compound, space group, functional, "square-wire resistivity ρ (w = 8 nm, T = 300 K) [μΩ-cm]"
Zr₅AlSi₂N, "C2/c, #15", DFT-PBEsol, 115.6
ScZrN₂, "R3̄m, #166", DFT-PBEsol, 24.4
CaLa2Si2S2, R-3m, DFT-PBEsol, 33.2
NbMo₂, "I4/mmm, #139", DFT-PBEsol, 15.0